First-principles data

- wurtzite GaN with Sc on 41.7% of the cation sites, (0001) film at +3% biaxial strain, one quasi-random Ga28Sc20N48 cell, uniform polarization reversal through the layered hexagonal structure: r2SCAN+rVV10 volume per cation at the transition state 23.46 Å3, transition-state c/a ratio 1.339, computed electronic band gap (at the transition state) 2.08 eV
- Ba-doped antipolar orthorhombic Pbca Hf0.5Zr0.5O2 with 6.25% Ba on the cation sites and 3.12% charge-compensating O vacancies on the O sites, no applied stress, one SQS realization with cell contents Hf15Zr15Ba2O62: r2SCAN+rVV10 cell volume per cation 33.95 Å3
- P42/nmc-phase ZrO2 whose cation sites are 6.25% Ga and whose O sites are 1.56% vacant, the vacancies compensating the dopant, film constrained in plane to the (111) net of the polar phase, biaxially strained by +2%, own lowest-energy orientation, alloy modeled by one Zr30Ga2O63 SQS: r2SCAN+rVV10 (remark: the tetragonal cell is distorted, and is tetragonal only on average) cell volume per cation 34.09 Å3, mean of the two in-plane normal stresses (positive in tension) 3.4 GPa
- Sm-doped antipolar orthorhombic Pbca HfO2 with 12.5% Sm on the cation sites and 3.12% charge-compensating O vacancies on the O sites, no applied stress, one SQS realization with cell contents Hf28Sm4O62: r2SCAN+rVV10 cell volume per cation 33.99 Å3
- Ge-substituted wurtzite AlN (cation-site fraction 18.8%) with compensating cation vacancies (cation-site fraction 6.25%), no applied stress, one SQS realization with cell contents Al36Ge9N48: r2SCAN+rVV10 cell volume per cation 20.99 Å3, c/a ratio 1.606, average internal structural parameter u 0.3829
- monoclinic (P21/c) Hf0.5Zr0.5O2 with Ba on 3.12% of the cation sites and compensating vacancies on 1.56% of the O sites, clamped to the polar phase's (111) plane at +1% biaxial strain, in its own lowest orientation, one quasi-random Zr16Hf15BaO63 cell: r2SCAN+rVV10 cell volume per cation 33.42 Å3, mean of the two in-plane normal stresses (positive in tension) -5.0 GPa
- polar orthorhombic (Pca21) ZrO2 with Y on 6.25% of the cation sites and Nb on 6.25% of the cation sites, clamped to the polar phase's (001) plane at -2% biaxial strain, in its own lowest orientation, one quasi-random Zr28Y2Nb2O64 cell: r2SCAN+rVV10 cell volume per cation 33.99 Å3, mean of the two in-plane normal stresses (positive in tension) -0.7 GPa
- ferroelectric orthorhombic (Pca2_1) HfO2 with 1.56% uncompensated oxygen vacancies (per O site), film orientation: (111), biaxial strain: -2%, cell: Hf32O63: r2SCAN+rVV10 cell volume per cation 32.23 Å3, average polar anion displacement relative to the fluorite structure 0.307 Å, mean of the two in-plane normal stresses (positive in tension) -9.1 GPa
- wurtzite ZnO with Mg on 50% of the cation sites, (0001) film at +3% biaxial strain, one quasi-random Zn24Mg24O48 cell, lowest unconstrained path found for polarization reversal in 48 formula units: r2SCAN+rVV10 volume per cation at the transition state 21.45 Å3, transition-state c/a ratio 1.324, computed electronic band gap (at the transition state) 2.49 eV
- antipolar orthorhombic (Pbca) HfO2 doped with 18.8 cat.% Ge, no applied stress, one SQS realization with cell contents Hf26Ge6O64: r2SCAN+rVV10 cell volume per cation 32.17 Å3
- wurtzite AlN with O on 12.5% of the anion sites and compensating vacancies on 4.17% of the cation sites, stress-free, Al46N42O6 cell, lowest unconstrained path found for polarization reversal in 48 formula units: r2SCAN+rVV10 volume per cation at the transition state 21.04 Å3, transition-state c/a ratio 1.610, computed electronic band gap (at the transition state) 4.32 eV
- polar Pca2₁ orthorhombic ZrO2, stress-free, uniform polarization reversal with the polar and spacer layers swapping roles: r2SCAN+rVV10 (remark: the band's highest image may be no saddle; another path to the same state is lower) volume per cation at the transition state 36.85 Å3, computed electronic band gap (at the transition state) 5.06 eV
- Y-doped antipolar orthorhombic Pbca ZrO2 with 6.25% Y on the cation sites and 1.56% charge-compensating O vacancies on the O sites, film constrained in plane to the (111) net of the polar phase, biaxially strained by -1%, own lowest-energy orientation, alloy modeled by one Zr30Y2O63 SQS: r2SCAN+rVV10 cell volume per cation 33.68 Å3, mean of the two in-plane normal stresses (positive in tension) -3.4 GPa
- cubic rocksalt (B1) AlN with magnesium and hafnium substituting 16.7% and 16.7% of the cations, respectively, no applied stress, one SQS realization with cell contents Al32Mg8Hf8N48: r2SCAN+rVV10 cell volume per cation 18.45 Å3
- wurtzite-structure GaN with 16.7% of its cation sites occupied by La, film orientation (0001), -1% biaxial strain, single quasi-random Ga40La8N48 supercell, lowest unconstrained path located for switching 48 formula units: r2SCAN+rVV10 volume per cation at the transition state 25.64 Å3, transition-state c/a ratio 1.678, computed electronic band gap (at the transition state) 1.60 eV
- ZrO2:Ge (Pca2₁, Ge on 9.38% of cation sites), fully relaxed, one Zr29Ge3O64 SQS, uniform shift-across (SA) switching path through Pbcm, O passing through the cation planes: r2SCAN+rVV10 (remark: the polar phase is strongly distorted) volume per cation at the transition state 32.55 Å3, computed electronic band gap (at the transition state) 3.86 eV
- Hf0.5Zr0.5O2:Ca (Pca2₁, 3.12% cation-site substitution, 1.56% of O sites vacant for charge balance), (111) thin film under 0% biaxial strain, one quasirandom Zr16Hf15CaO63 supercell: r2SCAN+rVV10 cell volume per cation 33.69 Å3, average polar anion displacement relative to the fluorite structure 0.274 Å, mean of the two in-plane normal stresses (positive in tension) 0.2 GPa
- wurtzite-structure Al0.75Sc0.25N with 2.08% of its cation sites occupied by La, no applied stress, one SQS realization with cell contents Al35Sc12LaN48: r2SCAN+rVV10 cell volume per cation 22.79 Å3, c/a ratio 1.556, average internal structural parameter u 0.3905
- polar orthorhombic (Pca21) Hf0.5Zr0.5O2 with Ce on 6.25% of the cation sites, (001) film at -2% biaxial strain, one quasi-random Hf15Zr15Ce2O64 cell, uniform polarization reversal through the tetragonal structure: r2SCAN+rVV10 volume per cation at the transition state 33.10 Å3, computed electronic band gap (at the transition state) 2.65 eV
- layered hexagonal (held flat) Al0.67Sc0.33N with Ca on 4.17% of the cation sites and Si on 4.17% of the cation sites, stress-free, one quasi-random Al28Sc16Si2Ca2N48 cell: r2SCAN+rVV10 cell volume per cation 22.22 Å3, c/a ratio 1.236
- tin-doped ZrO2, orthorhombic, space group Pbcn (No. 60), 25% cation-site doping, no applied stress, one SQS realization with cell contents Zr24Sn8O64: r2SCAN+rVV10 cell volume per cation 36.51 Å3
- W-doped polar orthorhombic (Pca2_1) HfO2 with W on 6.25% of the cation sites and compensating vacancies on 3.12% of the cation sites, zero external stress, single Hf29W2O64 SQS cell, lowest-lying free (unconstrained) switching path found, 32-f.u. cell: r2SCAN+rVV10 volume per cation at the transition state 32.95 Å3, computed electronic band gap (at the transition state) 2.98 eV
- polar orthorhombic (Pca21) Hf0.5Zr0.5O2 with Ga on 6.25% of the cation sites and Ta on 6.25% of the cation sites, 0 GPa, one Hf14Zr14Ga2Ta2O64 quasirandom supercell, spatially uniform +P to −P switching, tetragonal pathway: r2SCAN+rVV10 volume per cation at the transition state 33.50 Å3, computed electronic band gap (at the transition state) 4.24 eV
- wurtzite Al0.75Sc0.25N with Ge on 12.5% of the cation sites and compensating vacancies on 4.17% of the cation sites, stress-free, one quasi-random Al28Sc12Ge6N48 cell: r2SCAN+rVV10 cell volume per cation 22.66 Å3, c/a ratio 1.545, average internal structural parameter u 0.3979
- layered hexagonal (held flat) Al0.75Sc0.25N with Lu on 12.5% of the cation sites, stress-free, one quasi-random Al30Sc12Lu6N48 cell: r2SCAN+rVV10 cell volume per cation 22.64 Å3, c/a ratio 1.253
- ZrO2:Ca (Pca2₁, 3.12% cation-site substitution, 1.56% of O sites vacant for charge balance), +2% biaxially strained (111) film, disorder represented by a single Zr31CaO63 SQS, concerted polarization flip along the tetragonal pathway: r2SCAN+rVV10 volume per cation at the transition state 34.55 Å3, computed electronic band gap (at the transition state) 4.22 eV
- P21/c monoclinic phase of Hf0.5Zr0.5O2 with Sc dopants at 6.25% of cation sites and charge-neutralizing O vacancies at 1.56% of sites, film constrained in plane to the (001) net of the polar phase, biaxially strained by +3%, own lowest-energy orientation, alloy modeled by one Hf15Zr15Sc2O63 SQS: r2SCAN+rVV10 cell volume per cation 35.20 Å3, mean of the two in-plane normal stresses (positive in tension) 4.0 GPa
- Y-doped layered hexagonal GaN (33.3% of cation sites, layers held flat), no applied stress, one SQS realization with cell contents Ga32Y16N48: r2SCAN+rVV10 cell volume per cation 26.02 Å3, c/a ratio 1.358
- tetragonal (P42/nmc) HfO2 with Si on 6.25% of the cation sites, clamped to the polar phase's (001) plane at -2% biaxial strain, in its own lowest orientation, one quasi-random Hf30Si2O64 cell: r2SCAN+rVV10 (remark: the tetragonal cell is distorted, and is tetragonal only on average) cell volume per cation 32.91 Å3, mean of the two in-plane normal stresses (positive in tension) -2.5 GPa
- cubic rocksalt (B1) GaN with zinc and zirconium substituting 25% and 25% of the cations, respectively, no applied stress, one SQS realization with cell contents Ga24Zn12Zr12N48: r2SCAN+rVV10 cell volume per cation 20.83 Å3
- wurtzite ZnO with Mg on 66.7% of the cation sites, stress-free, one quasi-random Mg32Zn16O48 cell, lowest unconstrained path found for polarization reversal in 48 formula units: r2SCAN+rVV10 volume per cation at the transition state 22.86 Å3, transition-state c/a ratio 1.398, computed electronic band gap (at the transition state) 2.95 eV
- tetragonal P42/nmc phase of ZrO2 with Y (6.25% of cation sites) and Ti (3.12% of cation sites), charge-balanced by vacancies on 1.56% of the O sublattice, no applied stress, one SQS realization with cell contents Zr29Y2TiO63: r2SCAN+rVV10 cell volume per cation 33.61 Å3